Simulation summary

[DFT (r2SCAN)] Ni2PdSe4 (space group P-1, triclinic): resistivity × MFP, worst axis = 21.8 ×10⁻¹⁶ Ω m²